Calculated properties

The C(Al)-H(i) associate in sapphire (Al2O3) (q = -1, S = 1/2, approximately C1 symmetry) was studied in HSE06 hybrid DFT (remark: this charge is never the stable one), where its net spin on all the Al atoms equals 0.03 electrons, its net spin on all the C atoms equals 0.70 electrons, its net spin on all the H atoms equals 0.03 electrons and its net spin on all the O atoms equals 0.24 electrons.